Calculated properties

r²SCAN+U gives CrSnF4 in C2/c a field gradient Vzz (Cr) of -3.34 ×10²¹ V/m², a field gradient's asymmetry (Cr) of 0.37, a quadrupole coupling size (Cr) of 12.1 MHz, a highest NQR line (Cr) of 6.19 MHz, a field gradient Vzz (Sn) of -23.0 ×10²¹ V/m² and a field gradient's asymmetry (Sn) of 0.28.
r²SCAN+rVV10 gives Sn3Se2Cl2 in C2/m a hole density of states mass of 0.95 m_e, an effective density of valence states at 300 K of 2.3e+19 per cm³ and a distance to the next valence band of 0.76 eV.
r²SCAN predicts that ZrTaAl₆ in P4/mmm, tetragonal has a theoretical band gap of 0.00 eV.
r²SCAN gives BaMgAg2In2 in P-3m1 an electrons per atom (filled shells, In 5p) of 2.9 and a band centre from the Fermi level (filled shells, In 5p) of -2.04 eV.